DFT results

1. CuAu-ordered InGaSb₂: PET-OMAD-S (machine-learned potential) lowest optical phonon at the zone centre (negative if imaginary) 44.16 cm⁻¹
2. Hg₂SSe (P4̄m2), -0.5% biaxial strain in the (001) plane: DFT-PBE lowest optical phonon at the zone centre (negative if imaginary) 19.73 cm⁻¹
3. IrSe₂ (P3̄m1), +2.4% biaxial strain in the (0001) plane: PBE+D3(BJ) lowest optical phonon at the zone centre (negative if imaginary) 147.1 cm⁻¹
4. monoclinic HfO2 (P21/c): DFT-PBEsol lowest optical phonon at the zone centre (negative if imaginary) 116.0 cm⁻¹